Calculated properties

DFT-PBEsol predicts that TaTiCN [P-6m2] has an elastic constant C13 of 98.92 GPa, an elastic constant C33 of 755.2 GPa, an elastic constant C44 of 48.39 GPa, a largest spin moment on one atom of 0.256 μB, a Poisson's ratio (Hill average) of 0.314 and a longitudinal speed of sound in a polycrystal of 6.623 km/s.
DFT-r2SCAN gives BiRhF6 [R-3] an elastic constant C13 of 24.33 GPa, an elastic constant C33 of 61.37 GPa, an elastic constant C44 of 33.72 GPa, a Poisson's ratio (Hill average) of 0.227, a longitudinal speed of sound in a polycrystal of 2.840 km/s and a transverse speed of sound in a polycrystal of 1.687 km/s.
DFT-PBEsol predicts that Zn3CdSe3Te [R3m, rhombohedral] has an elastic constant C13 of 35.27 GPa, an elastic constant C33 of 98.13 GPa, an elastic constant C44 of 19.74 GPa, a Poisson's ratio (Hill average) of 0.323, a longitudinal speed of sound in a polycrystal of 3.970 km/s and a transverse speed of sound in a polycrystal of 2.031 km/s.
DFT-HSE06 predicts that CuRh2Hf [P4/mmm, tetragonal] has an elastic constant C13 of 167.5 GPa, an elastic constant C33 of 294.4 GPa, an elastic constant C44 of 111.2 GPa, a Poisson's ratio (Hill average) of 0.303, a longitudinal speed of sound in a polycrystal of 5.063 km/s and a transverse speed of sound in a polycrystal of 2.692 km/s.
DFT-PBEsol gives Zn2HgCdS4 [R3m, rhombohedral] an elastic constant C13 of 47.42 GPa, an elastic constant C33 of 123.5 GPa, an elastic constant C44 of 19.70 GPa, a Poisson's ratio (Hill average) of 0.349, a longitudinal speed of sound in a polycrystal of 4.250 km/s and a transverse speed of sound in a polycrystal of 2.049 km/s.
DFT-PBEsol predicts that BiSc2AsO6 [R3m, rhombohedral] has an elastic constant C13 of 48.74 GPa, an elastic constant C33 of 107.6 GPa, an elastic constant C44 of 22.48 GPa, a Poisson's ratio (Hill average) of 0.341, a longitudinal speed of sound in a polycrystal of 4.945 km/s and a transverse speed of sound in a polycrystal of 2.431 km/s.
DFT-PBEsol gives Ag3LiI4 [I-42m, tetragonal] an elastic constant C13 of 24.04 GPa, an elastic constant C33 of 30.45 GPa, an elastic constant C44 of 8.49 GPa, a Poisson's ratio (Hill average) of 0.398, a longitudinal speed of sound in a polycrystal of 2.540 km/s and a transverse speed of sound in a polycrystal of 1.048 km/s.
DFT-PBEsol predicts that tetragonal CuSrO2 has an elastic constant C13 of 48.09 GPa, an elastic constant C33 of 175.2 GPa, an elastic constant C44 of 54.58 GPa, a Poisson's ratio (Hill average) of 0.255, a longitudinal speed of sound in a polycrystal of 6.118 km/s and a transverse speed of sound in a polycrystal of 3.508 km/s.
HSE03 gives InZn3LaEu [P3m1, trigonal] an elastic constant C13 of 25.43 GPa, an elastic constant C33 of 47.80 GPa, an elastic constant C44 of 17.43 GPa, a largest spin moment on one atom of 7.041 μB, a Poisson's ratio (Hill average) of 0.267 and a longitudinal speed of sound in a polycrystal of 3.295 km/s.
DFT-HSE06 predicts that WMoPt2 [P4/mmm] has an elastic constant C13 of 202.7 GPa, an elastic constant C33 of 520.7 GPa, an elastic constant C44 of 201.0 GPa, a Poisson's ratio (Hill average) of 0.278, a longitudinal speed of sound in a polycrystal of 5.393 km/s and a transverse speed of sound in a polycrystal of 2.991 km/s.
DFT-PBEsol predicts that TaCoPtZn [I-4m2] has an elastic constant C13 of 194.2 GPa, an elastic constant C33 of 370.4 GPa, an elastic constant C44 of 97.94 GPa and a Poisson's ratio (Hill average) of 0.364.
DFT-PBEsol gives ZrMg3 [P4/mmm, tetragonal] an elastic constant C13 of 40.31 GPa, an elastic constant C33 of 67.04 GPa, an elastic constant C44 of 59.73 GPa, a Poisson's ratio (Hill average) of 0.244, a longitudinal speed of sound in a polycrystal of 5.532 km/s and a transverse speed of sound in a polycrystal of 3.219 km/s.
DFT-PBEsol predicts that BiInAg2Cl6 [R3, rhombohedral] has an elastic constant C13 of 25.52 GPa, an elastic constant C33 of 33.70 GPa, an elastic constant C44 of 4.15 GPa, a Poisson's ratio (Hill average) of 0.436, a longitudinal speed of sound in a polycrystal of 2.732 km/s and a transverse speed of sound in a polycrystal of 0.920 km/s.
DFT-PBEsol predicts that MgHf2Zn [P4mm] has an elastic constant C13 of 70.40 GPa, an elastic constant C33 of 118.6 GPa, an elastic constant C44 of 73.24 GPa, a Drude plasma energy (mean over directions) of 4.011 eV, a Drude plasma energy (in the basal plane) of 4.395 eV and a Drude plasma energy (along c) of 3.106 eV.
HSE12s predicts that K2LiIrCl6 [I4/m] has an elastic constant C13 of 20.56 GPa, an elastic constant C33 of 31.35 GPa, an elastic constant C44 of 9.42 GPa, a Poisson's ratio (Hill average) of 0.334, a longitudinal speed of sound in a polycrystal of 3.356 km/s and a transverse speed of sound in a polycrystal of 1.676 km/s.
DFT-PBEsol gives YGaAl2N4 [P-42m] an elastic constant C13 of 140.0 GPa, an elastic constant C33 of 221.6 GPa, an elastic constant C44 of 74.58 GPa, a Poisson's ratio (Hill average) of 0.341, a longitudinal speed of sound in a polycrystal of 7.353 km/s and a transverse speed of sound in a polycrystal of 3.611 km/s.
DFT-PBEsol predicts that NbIr2Cu [I4/mmm] has an elastic constant C13 of 244.5 GPa, an elastic constant C33 of 380.2 GPa, an elastic constant C44 of 145.6 GPa, a Drude plasma energy (mean over directions) of 5.717 eV, a Drude plasma energy (in the basal plane) of 5.102 eV and a Drude plasma energy (along c) of 6.783 eV.
DFT-PBEsol predicts that Al4In2P5As [P3m1, trigonal] has an elastic constant C13 of 42.26 GPa, an elastic constant C33 of 148.1 GPa, an elastic constant C44 of 33.94 GPa, a Poisson's ratio (Hill average) of 0.283, a Vickers hardness (empirical estimate) of 5.893 GPa and a longitudinal speed of sound in a polycrystal of 6.068 km/s.
GAM gives BiTlLi2O4 [I-42m, tetragonal] (remark: doubtful: it relaxed to a cell whose proportions differ from the given one's by over 8%) an elastic constant C13 of 46.32 GPa, an elastic constant C33 of 34.64 GPa, an elastic constant C44 of 24.49 GPa, a Poisson's ratio (Hill average) of 0.357, a longitudinal speed of sound in a polycrystal of 3.072 km/s and a transverse speed of sound in a polycrystal of 1.447 km/s.
DFT-PBEsol gives ZnCaAsH [R-3m, rhombohedral] an elastic constant C13 of 26.08 GPa, an elastic constant C33 of 102.2 GPa, an elastic constant C44 of 42.39 GPa, a Poisson's ratio (Hill average) of 0.204, a longitudinal speed of sound in a polycrystal of 5.207 km/s and a transverse speed of sound in a polycrystal of 3.176 km/s.
DFT-PBEsol predicts that YCsTe2 [P-3m1, trigonal] has an elastic constant C13 of 17.65 GPa, an elastic constant C33 of 62.70 GPa, an elastic constant C44 of 16.98 GPa, a Poisson's ratio (Hill average) of 0.266, a longitudinal speed of sound in a polycrystal of 3.128 km/s and a transverse speed of sound in a polycrystal of 1.767 km/s.
DFT-HSE06 predicts that GaPd2Mg [P4/mmm, tetragonal] has an elastic constant C13 of 120.3 GPa, an elastic constant C33 of 134.4 GPa, an elastic constant C44 of 61.31 GPa, a Poisson's ratio (Hill average) of 0.384, a longitudinal speed of sound in a polycrystal of 4.466 km/s and a transverse speed of sound in a polycrystal of 1.938 km/s.
DFT-PBEsol gives Sn4GaZnMn6 [P6/mmm, hexagonal] an elastic constant C13 of 38.92 GPa, an elastic constant C33 of 227.1 GPa, an elastic constant C44 of 58.94 GPa, a largest spin moment on one atom of 2.444 μB, a Poisson's ratio (Hill average) of 0.238 and a longitudinal speed of sound in a polycrystal of 4.644 km/s.
DFT-PBEsol gives Mg5SrP4 [P-3m1, trigonal] an elastic constant C13 of 31.58 GPa, an elastic constant C33 of 102.7 GPa, an elastic constant C44 of 38.22 GPa, a Poisson's ratio (Hill average) of 0.262, a longitudinal speed of sound in a polycrystal of 6.361 km/s and a transverse speed of sound in a polycrystal of 3.611 km/s.
DFT (LDA) predicts that BeMg3S2Se2 [R3m, rhombohedral] has an elastic constant C13 of 41.64 GPa, an elastic constant C33 of 121.9 GPa, an elastic constant C44 of 11.82 GPa, a Poisson's ratio (Hill average) of 0.372, a longitudinal speed of sound in a polycrystal of 5.271 km/s and a transverse speed of sound in a polycrystal of 2.378 km/s.
DFT (LDA) gives IrYH6 [R-3m, rhombohedral] an elastic constant C13 of 53.89 GPa, an elastic constant C33 of 155.4 GPa, an elastic constant C44 of 45.53 GPa, a Poisson's ratio (Hill average) of 0.252, a longitudinal speed of sound in a polycrystal of 4.718 km/s and a transverse speed of sound in a polycrystal of 2.717 km/s.
DFT-PBEsol gives H4SnNI3 [R3, rhombohedral] an elastic constant C13 of 9.68 GPa, an elastic constant C33 of 15.69 GPa, an elastic constant C44 of 6.13 GPa, a Poisson's ratio (Hill average) of 0.345, a longitudinal speed of sound in a polycrystal of 2.348 km/s and a transverse speed of sound in a polycrystal of 1.143 km/s.
DFT-PBEsol predicts that PdMoZr2 [P4/mmm, tetragonal] has an elastic constant C13 of 109.2 GPa, an elastic constant C33 of 235.4 GPa, an elastic constant C44 of 41.98 GPa, a Drude plasma energy (mean over directions) of 4.267 eV, a Drude plasma energy (in the basal plane) of 4.303 eV and a Drude plasma energy (along c) of 4.192 eV.
DFT-PBEsol predicts that Co3Ir5 [P4/mmm, tetragonal] has an elastic constant C13 of 229.5 GPa, an elastic constant C33 of 484.1 GPa, an elastic constant C44 of 243.1 GPa, a largest spin moment on one atom of 1.091 μB, a Poisson's ratio (Hill average) of 0.245 and a longitudinal speed of sound in a polycrystal of 5.638 km/s.
DFT-PBEsol gives Zn5S2SeTe2 [I-4m2, tetragonal] an elastic constant C13 of 50.39 GPa, an elastic constant C33 of 82.86 GPa, an elastic constant C44 of 36.91 GPa, a Poisson's ratio (Hill average) of 0.305, a longitudinal speed of sound in a polycrystal of 4.380 km/s and a transverse speed of sound in a polycrystal of 2.319 km/s.
DFT-r2SCAN predicts that TiAg2MgSe4 [I-4, tetragonal] has an elastic constant C13 of 46.41 GPa, an elastic constant C33 of 59.46 GPa, an elastic constant C44 of 13.04 GPa, a Poisson's ratio (Hill average) of 0.402, a longitudinal speed of sound in a polycrystal of 3.708 km/s and a transverse speed of sound in a polycrystal of 1.503 km/s.
DFT-HSE06 gives Nb2In [I4/mmm] an elastic constant C13 of 93.73 GPa, an elastic constant C33 of 202.1 GPa, an elastic constant C44 of 101.9 GPa, a Poisson's ratio (Hill average) of 0.264, a longitudinal speed of sound in a polycrystal of 5.398 km/s and a transverse speed of sound in a polycrystal of 3.059 km/s.